BaIrGa2 (space group Cmcm) by r2SCAN -> elastic constant (C11) 139 GPa, elastic constant (C12) 29.6 GPa, elastic constant (C13) 76.8 GPa, elastic constant (C22) 84.4 GPa, elastic constant (C23) 42.3 GPa, elastic constant (C33) 105 GPa